Calculated properties

Calculations on ScTiCu$_2$Si$_2$ in P2$_1$/m with DFT-PBEsol yield a D(E) averaged from about 0.4 eV below to about 0.4 eV above E$_F$ of 0.526 states/eV per atom.
Calculations on Co8TiMn3Ga4 in Pm-3m with DFT-r2SCAN yield a D(E) averaged from about 0.4 eV below to about 0.4 eV above E$_F$ of 0.690 states/eV per atom, a spin polarization around the Fermi energy of 12.10 % and a maximum local spin moment of 3.036 μB.
Calculations on Hf6Co4Cu5Au in Amm2 (at 16 GPa) with DFT-HSE06 yield a D(E) averaged from about 0.4 eV below to about 0.4 eV above E$_F$ of 0.398 states/eV per atom.
With mTASK, we obtain for Mn$_2$CP$_2$O$_2$ in C2/m a D(E) averaged from about 0.4 eV below to about 0.4 eV above E$_F$ of 0.274 states/eV per atom and a maximum local spin moment of 4.053 μB.